Computed values

Within HISS, an O vacancy near the interface of amorphous La2O3 on amorphous HfO2 (1.3 Å into the amorphous HfO2 from interface 1, at a site bonded to 3 Hf + 1 La) (remark: one site in one model; a metastable level in HSE06; a nearby site is lower; a lower state of another sort isn't counted; includes a wider rearrangement of the stack; the same calculation in HSE06 missed its lab check) is found to have an E(+1/0) − EV, with EV of amorphous La₂O₃ of 3.94 eV.
oxygen vacancy with incorporated nitrogen near the interface between amorphous La₂O₃ and the amorphous SiO₂ beneath it (1.8 Å into the amorphous La2O3 from interface 1) was studied in TASK (remark: one site in one model; includes a wider rearrangement of the stack; the same calculation in HSE06 missed its lab check), where its E(+1/-1) − EV, with EV of amorphous La₂O₃ equals 1.81 eV.